Computed values

gaseous Ni(OH)(dmamp)⁻ (doublet, anion of: (1-dimethylamino-2-methyl-2-propoxo)(hydroxo)nickel) was studied in ωB97X-D3(BJ), where its Ni partial atomic charge (Hirshfeld) equals -0.03 e, its Hirshfeld (stockholder) charge of coordinated OH equals -0.45 e, its Hirshfeld charge on the 1-dimethylamino-2-methyl-2-propoxo ligand equals -0.52 e, its spin population (Hirshfeld) of the nickel atom equals 0.94, its Hirshfeld spin on the coordinated OH group equals 0.02 and its Hirshfeld spin population on the 1-dimethylamino-2-methyl-2-propoxo ligand equals 0.04.